DFT-PBEsol predicts that YbGd2In3 (P-3m1) (remark: doubtful) has a N(E) within ~0.4 eV of EF of 2.596 states/eV per atom and a spin polarization ratio near the Fermi energy of -23.62 %.

DFT-PBEsol predicts that a neutral missing Si atom in GePd5RuSi2 (No. 38) (calculated in a cell of 36 atoms) has a N(E) within ~0.4 eV of EF of 0.514 states/eV per atom.

OFR2 predicts that an Ag dopant on a Mg site (12-fold site) in anticotunnite Mg2Si (substitution level 1/16) has a N(E) within ~0.4 eV of EF of 0.242 states/eV per atom.

OFR2 predicts that Ta2W5 (No. 166) has a N(E) within ~0.4 eV of EF of 0.418 states/eV per atom.

DFT-PBEsol gives Hf2MnN12Nb2Ti7 (No. 8) (close dopant pair) a N(E) within ~0.4 eV of EF of 0.446 states/eV per atom, a spin polarization ratio near the Fermi energy of 7.81 %, a total spin moment ms of the cell of 7.376 μB and a largest atomic spin magnetic moment of 3.250 μB.

DFT-HSE06 predicts that an As dopant on a Ga site in D019 Fe3Ga (substitution level 1/6) has a N(E) within ~0.4 eV of EF of 0.356 states/eV per atom, a spin polarization ratio near the Fermi energy of -37.39 %, a total spin moment ms of the cell of 52.91 μB and a largest atomic spin magnetic moment of 3.109 μB.

HISS predicts that a neutral La vacancy in LaI2 (Cm) (36-atom cell) has a N(E) within ~0.4 eV of EF of 0.588 states/eV per atom.

r2SCAN+SOC gives an Ag dopant on a W site in monoclinic P2W (Ag doping level: 16.7%) a N(E) within ~0.4 eV of EF of 0.333 states/eV per atom.

rev-vdW-DF2 predicts that Pt8Rh (No. 139) has a N(E) within ~0.4 eV of EF of 1.603 states/eV per atom.

DFT (LDA) gives Se3TeZr2 (No. 9) a N(E) within ~0.4 eV of EF of 0.170 states/eV per atom.

DFT (LDA) predicts that a Hg dopant on an Au site in Au4Mg2PdZn (No. 123) (substitution level 1/16) has a N(E) within ~0.4 eV of EF of 0.304 states/eV per atom.

DFT-HSE06 gives an Al dopant on a Ge site (site 3 of 7) in Ge7Si2Sn3 (No. 8) (substitution level 1/21) a N(E) within ~0.4 eV of EF of 0.109 states/eV per atom.

HSE12s predicts that Y6SbP2S3 (P-1) has a N(E) within ~0.4 eV of EF of 0.275 states/eV per atom.

DFT-HSE06 predicts that a neutral missing Ru atom (8-fold site) in Ru2TaTi (No. 65) (calculated in a cell of 24 atoms) has a N(E) within ~0.4 eV of EF of 0.389 states/eV per atom.

DFT-PBEsol gives Hg substituting for Al (site 3 of 4) in Ga4Al4N7As (Cm) (12.5% Hg) a N(E) within ~0.4 eV of EF of 0.032 states/eV per atom.

DFT-PBEsol predicts that a Ga dopant on a Sn site in Ba3Rh4Sn4 (No. 121) (substitution level 1/12) has a N(E) within ~0.4 eV of EF of 0.581 states/eV per atom.

HISS gives a Li dopant on an Au site in AuCaGa6 (No. 123) (substitution level 1/4) a N(E) within ~0.4 eV of EF of 0.229 states/eV per atom.

r2SCAN+rVV10 gives Al4CuRh3 (No. 47) a N(E) within ~0.4 eV of EF of 0.344 states/eV per atom.

vdW-DF-cx gives C7Hf2Ta5 (No. 166) a N(E) within ~0.4 eV of EF of 0.284 states/eV per atom.

v2-sregTM gives a neutral Mo-on-Zr antisite defect in C4MoTi2Zr (No. 160) (calculated in a cell of 32 atoms) a N(E) within ~0.4 eV of EF of 0.315 states/eV per atom.

DFT-r2SCAN gives a Mg dopant on a Bi site in BiHfZr (No. 62) (substitution level 1/8) a N(E) within ~0.4 eV of EF of 0.829 states/eV per atom.

OFR2 gives a Cd dopant on a Zn site in CuPt2Zn (No. 123) (substitution level 1/8) (remark: doubtful: the average over energy may be far from the value at the Fermi level itself, and can even change the other way) a N(E) within ~0.4 eV of EF of 0.560 states/eV per atom.

SOGGA predicts that CeCoSi2 (No. 63) (remark: doubtful: the result may have an error that comes from the set-up or the analysis) has a N(E) within ~0.4 eV of EF of 1.119 states/eV per atom.

DFT-PBEsol gives an Ag dopant on a Zr site in SZr (No. 129) (substitution level 1/16) a N(E) within ~0.4 eV of EF of 0.539 states/eV per atom.